trigonal Sn$_3$Zn$_3$Se$_5$Te (space group P3m1, No. 156)
functional: r²SCAN
volume: 30.7 Å³ per atom